crystal	symmetry	case	functional	remark	substitutional energy [eV]
CrPd₆Ga	P4/mmm, no. 123	substitutional cobalt impurity at the palladium site (next to 4 Cr and 8 Pd), substituted fraction x = 1/24	hybrid DFT (HSE06)	doubtful: the cells may be in different spin or electronic states, so their differences needn't come from the stated change	-1.07
CaPd2PAs	I4mm	Sn substituting for As, 1 in 9	hybrid DFT (HSE06)	doubtful: it includes the strain energy of another functional's geometry	0.55